DFT results

Formula  Symmetry  System  Method  Remark  Result
TaHfSi₂  #123  neutral silicon monovacancy (V_Si) (next to 4 Hf and 2 Ta), 32-atom supercell, referenced to the pure elements  r2SCAN  -  defect formation enthalpy ΔH_f 1.76 eV
rutile WO₂  #136  (001) slab, d_slab = 4.0 Å  PET-OMAD-S (machine-learned potential)  -  specific surface energy 1.99 J m-2
LaMnAs  P4/nmm  (100) surface, 10.0 Å film  r2SCAN+rVV10  doubtful  work function 2.59 eV
BiMgK  #129  (100) slab, d_slab = 12.2 Å  r2SCAN  -  conduction band minimum below the vacuum level 2.85 eV